| crystal | system | functional | remark | result |
|---|---|---|---|---|
| Gd-substituted GaN in the layered hexagonal phase, kept flat, with Gd at 41.7% cation-site occupancy | zero pressure, one Ga28Gd20N48 SQS | r2SCAN+rVV10 | - | mean Ga charge state from Bader partitioning, positive for electron loss 1.58 e; mean Gd charge state from Bader partitioning, positive for electron loss 1.91 e; mean N charge state from Bader partitioning, positive for electron loss -1.72 e |
| Li-Hf co-doped wurtzite GaN with 2.08% Li and 4.17% Hf on the cation sites | zero pressure, one Ga45Hf2LiN48 SQS | r2SCAN+rVV10 | - | mean Ga charge state from Bader partitioning, positive for electron loss 1.66 e; mean Hf charge state from Bader partitioning, positive for electron loss 2.34 e; mean Li charge state from Bader partitioning, positive for electron loss 0.87 e; mean N charge state from Bader partitioning, positive for electron loss -1.68 e |
| Mg-Hf co-doped wurtzite GaN with 12.5% Mg and 12.5% Hf on the cation sites | zero pressure, one Ga36Mg6Hf6N48 SQS | r2SCAN+rVV10 | - | mean Ga charge state from Bader partitioning, positive for electron loss 1.65 e; mean Hf charge state from Bader partitioning, positive for electron loss 2.33 e; mean Mg charge state from Bader partitioning, positive for electron loss 1.70 e; mean N charge state from Bader partitioning, positive for electron loss -1.74 e |
| wurtzite GaN with Zn on 2.08% of the cation sites and O on 2.08% of the anion sites | stress-free, one quasi-random Ga47ZnN47O cell | r2SCAN+rVV10 | - | mean Ga charge state from Bader partitioning, positive for electron loss 1.67 e; mean Zn charge state from Bader partitioning, positive for electron loss 1.13 e; mean N charge state from Bader partitioning, positive for electron loss -1.67 e; mean O charge state from Bader partitioning, positive for electron loss -1.34 e |
| h-BN-like GaN with 6.25% Ge and 2.08% compensating vacancies on the cation sublattice, constrained to be planar | zero pressure, one Ga44Ge3N48 SQS | r2SCAN+rVV10 | - | mean Ga charge state from Bader partitioning, positive for electron loss 1.71 e; mean Ge charge state from Bader partitioning, positive for electron loss 2.12 e; mean N charge state from Bader partitioning, positive for electron loss -1.70 e |
| tetragonal (P42/nmc) Hf0.5Zr0.5O2 with Ga on 6.25% of the cation sites and compensating vacancies on 1.56% of the O sites | clamped to the polar phase's (111) plane at -1% biaxial strain, in its own lowest orientation, one quasi-random Hf15Zr15Ga2O63 cell | r2SCAN+rVV10 | the tetragonal cell is distorted, and is tetragonal only on average | mean Ga charge state from Bader partitioning, positive for electron loss 1.99 e; mean Hf charge state from Bader partitioning, positive for electron loss 2.73 e; mean Zr charge state from Bader partitioning, positive for electron loss 2.69 e; mean O charge state from Bader partitioning, positive for electron loss -1.35 e |
| Sb-substituted GaN in the layered hexagonal phase, kept flat, with Sb at 8.33% cation-site occupancy | zero pressure, one Ga44Sb4N48 SQS | r2SCAN+rVV10 | - | mean Ga charge state from Bader partitioning, positive for electron loss 1.69 e; mean Sb charge state from Bader partitioning, positive for electron loss 1.61 e; mean N charge state from Bader partitioning, positive for electron loss -1.68 e |
| Ca-Hf co-doped wurtzite GaN with 8.33% Ca and 8.33% Hf on the cation sites | zero pressure, one Ga40Ca4Hf4N48 SQS | r2SCAN+rVV10 | - | mean Ga charge state from Bader partitioning, positive for electron loss 1.65 e; mean Ca charge state from Bader partitioning, positive for electron loss 1.46 e; mean Hf charge state from Bader partitioning, positive for electron loss 2.35 e; mean N charge state from Bader partitioning, positive for electron loss -1.69 e |